Computed values

compound  space group  system  theory  lowest optical phonon at the zone centre (negative if imaginary) [cm⁻¹]
InAlSb₂  P-4m2  -  RPBE+D3  48.57
CdTe  -  uniaxially strained by +1.6% along [001]  Stillinger-Weber (force field)  167.9
InGaPAs  R3m  -  DFT (PBEsol)  54.07
BAs  P6₃/mmc  +1% (0001) biaxial strain  r²SCAN+rVV10  27.57
SiGe  Ama2  uniaxially strained by -1% along [010]  GFN1-xTB (tight binding)  58.17
SrCaZr₂O₆  Cmmm  -  SevenNet-0+D3(BJ) (machine-learned potential)  -109.3
In₂GaSb₃  Imm2  -  DFT (PBEsol)  39.71
Fe3Co2Ni  P4/mmm  -  DFT-LDA  147.1